PBE0-D3(BJ)/SMD//B3LYP-D4 with 12 explicit outer waters run on [VO(OH)3](aq) + HF(aq) = [VOF(OH)2](aq) + H2O (remark: not checked against measurements, and ωB97M-V/SMD's mean absolute error on binding constants is 1.8 log units; a species often fell apart among outer waters) finished: base-10 logarithm of the equilibrium constant at 25 °C = 1.9
r2SCAN-D4/SMD//B3LYP-D4 with no outer waters run on the aqueous equilibrium [TiO(H2O)5]²⁺ + H4SiO4 ⇌ [Ti(H3SiO4)(OH)(H2O)4]²⁺ + H2O, ligand, in any protonation state: silicate (remark: not checked against measurements, and ωB97M-V/SMD's mean absolute error on binding constants is 8.1 log units) finished: base-10 logarithm of the equilibrium constant at 25 °C = 1.9
PBE0-D3(BJ)/SMD//B3LYP-D4 with 12 explicit outer waters run on [MoO2(C2H3O2)(OH)(H2O)2](aq) + C2H4O2(aq) = [MoO2(C2H3O2)(C2H4O2)(OH)(H2O)](aq) + H2O, ligand, in any protonation state: acetate (remark: not checked against measurements, and ωB97M-V/SMD's mean absolute error on binding constants is 1.8 log units) finished: base-10 logarithm of the equilibrium constant at 25 °C = -3.8
r2SCAN-D4/SMD//B3LYP-D4 with no outer waters run on the aqueous equilibrium [TaO(OH)4(H2O)]⁻ + H2O2 ⇌ [Ta(O2)(OH)4(H2O)]⁻ + H2O, ligand, in any protonation state: peroxide (remark: not checked against measurements, and ωB97M-V/SMD's mean absolute error on binding constants is 8.1 log units) finished: base-10 logarithm of the equilibrium constant at 25 °C = 7.4
r2SCAN-D4/SMD//B3LYP-D4 with no outer waters and a literature proton hydration energy run on aqueous equilibrium [VO(OH)3] + Cl⁻ + H2O + H⁺ ⇌ [VO2Cl(H2O)3] (remark: not checked against measurements, and ωB97M-V/SMD's mean absolute error on binding constants is 8.1 log units) finished: base-10 logarithm of the equilibrium constant at 25 °C = -0.3
ωB97M-V/SMD//B3LYP-D4 with no outer waters run on the aqueous equilibrium [Hf(OH)2(H2O)6]²⁺ + H4SiO4 ⇌ [Hf(H3SiO4)(OH)(H2O)5]²⁺ + 2 H2O, ligand, in any protonation state: silicate (remark: not checked against measurements, and ωB97M-V/SMD's mean absolute error on binding constants is 8.1 log units) finished: base-10 logarithm of the equilibrium constant at 25 °C = 4.4, standard-state reaction Gibbs free energy (25 °C) = -25.4 kJ mol⁻¹
r2SCAN-D4/SMD//B3LYP-D4 with no outer waters run on the aqueous equilibrium [SiO(OH)3]⁻ + C4H6O5 ⇌ [Si(C4H4O5)(OH)3]⁻ + H2O, ligand, in any protonation state: L-malate (remark: not checked against measurements, and ωB97M-V/SMD's mean absolute error on binding constants is 8.1 log units) finished: base-10 logarithm of the equilibrium constant at 25 °C = 9.7
PBE0-D3(BJ)/SMD//B3LYP-D4 with no outer waters run on formation of [Si(C4H4O6)(OH)3]⁻ and H2O from [SiO(OH)3]⁻ and C4H6O6 in aqueous media, ligand, in any protonation state: L-tartrate (remark: not checked against measurements, and ωB97M-V/SMD's mean absolute error on binding constants is 8.1 log units) finished: base-10 logarithm of the equilibrium constant at 25 °C = 10.7